* BaPdSi (No. 198): r2SCAN formation energy -0.8 eV per atom
* Ta2WMoC4 (No. 156): r2SCAN+SOC (remark: doubtful: it includes the strain energy of another functional's geometry) formation energy -0.3 eV per atom
* SbH4I (No. 129): PET-OMAD-S+D3(BJ) (machine-learned potential) formation energy 0.1 eV per atom
* RbAu3Se2 (P-3m1): vdW-DF formation energy -0.4 eV per atom
* MnFeCo4Pd2Ni8 (Fmmm): MACE-MPA-0 (machine-learned potential) formation energy 0.0 eV per atom
* Rb2KNaCu2As2 (No. 6): LDA (remark: doubtful: it includes the strain energy of another functional's geometry) formation energy -0.3 eV per atom
* Cs2ScAgF6 (No. 225): r2SCAN+rVV10 formation energy -3.3 eV per atom
* Nb2CN (No. 44): r2SCAN formation energy -0.9 eV per atom
* W2S3Te (No. 12): r2SCAN+SOC (remark: doubtful: it includes the strain energy of another functional's geometry) formation energy -0.7 eV per atom
* In3SbTe6 (No. 6): PET-MAD-S 1.6 (machine-learned potential) (remark: doubtful: it includes the strain energy of another functional's geometry) formation energy -0.3 eV per atom
* BiInSe3 (No. 62): r2SCAN+SOC (remark: doubtful: it includes the strain energy of another functional's geometry) formation energy -0.5 eV per atom
* Nb2CoRh (No. 12): HSE06 (remark: doubtful: it includes the strain energy of another functional's geometry) formation energy -0.1 eV per atom
* Ag2CuIn4 (No. 12): r2SCAN+rVV10+SOC (remark: doubtful: it includes the strain energy of another functional's geometry) formation energy 0.0 eV per atom
* MgCoGe (P4/nmm): HSE06 (remark: doubtful: it includes the strain energy of another functional's geometry) formation energy -0.1 eV per atom
* Ni3Si4 (No. 12): r2SCAN+rVV10 formation energy -0.4 eV per atom
* BaSr2Pb2Nb4O15 (No. 156): mBEEF (remark: doubtful: it includes the strain energy of another functional's geometry) formation energy -2.8 eV per atom
* Cu2Sn2As3Sb (No. 5): vdW-DF2 (remark: doubtful: it includes the strain energy of another functional's geometry) formation energy 0.1 eV per atom
* VTaO4 (No. 14): PBEsol formation energy -2.7 eV per atom
* PbCd2SeTe2 (No. 8): r2SCAN+SOC (remark: doubtful: it includes the strain energy of another functional's geometry) formation energy -0.5 eV per atom
* NbTe2Se (No. 6): TM (remark: doubtful: it includes the strain energy of another functional's geometry) formation energy -0.5 eV per atom
* CaMgGa2Al (No. 119): HSE06 (remark: doubtful: it includes the strain energy of another functional's geometry) formation energy -0.4 eV per atom
* LaPtGe3 (P2/m): PBEsol formation energy -0.7 eV per atom
* SrPd2Al (No. 166): optB88-vdW (remark: doubtful: it includes the strain energy of another functional's geometry) formation energy -0.8 eV per atom
* TaWMo2P4 (No. 156): r2SCAN formation energy -0.7 eV per atom
* CaPt2GaSi (No. 129): PET-MAD-S 1.6 (machine-learned potential) formation energy -1.0 eV per atom
* HfTi2VO8 (No. 71): vdW-DF2 (remark: doubtful: it includes the strain energy of another functional's geometry) formation energy -3.3 eV per atom
* NiSe (No. 166): rVV10 formation energy -0.2 eV per atom [lab value: NiSe (phase not stated): formation enthalpy = -74.893 kJ/mol]
* BiSb2Te4 (No. 166): PET-OMat-S (machine-learned potential) (remark: doubtful: it includes the strain energy of another functional's geometry) formation energy -0.1 eV per atom
* Cd2HgZn3Te6 (No. 157): PBEsol formation energy -0.3 eV per atom
* Y3In3ZrTe8 (No. 166): PET-MAD-S 1.6 (machine-learned potential) formation energy -1.2 eV per atom
* L12 TiAl3 (No. 221): r2SCAN formation energy -0.4 eV per atom [lab value: TiAl3 (DO22, I4/mmm): formation enthalpy = -146.4 kJ/mol (298 K)]
* Ta3NbB4 (Pm-3m): WC (remark: doubtful: it includes the strain energy of another functional's geometry) formation energy -0.7 eV per atom